{"formula": "AgCu3Pt", "sg": "R3m, no. 160", "xc": "MACE-MPA-0 (machine-learned potential)", "cell volume per atom [Å³ per atom]": 14.1}
{"formula": "NiNbS4", "sg": "P-6m2", "xc": "r²SCAN+rVV10", "cell volume per atom [Å³ per atom]": 18.3}